Computed values

With HSE06 on r²SCAN+rVV10 geometries, we obtain for wurtzite AlN alloyed with Y at 33.3% of the cation sites ((0001) film at -3% biaxial strain, one quasi-random Al32Y16N48 cell, uniform polarization reversal through the layered hexagonal structure) (remark: not checked against measurements) a polarisation switching barrier of 463.8 meV per formula unit.